First-principles data

compound  case  method  remark  min. d(S–Ir), adsorbate S to surface Ir [Å]  largest change in sulfur-fluorine bond length on adsorption [Å]
SF4 on a (2×2)-O overlayer at fcc hollows on Ir(111), θ_O = 1/4 ML  coverage 0.98 per nm², intact  r²SCAN+rVV10  at best metastable, as a reacted form is lower in r2SCAN+rVV10  2.23  -0.018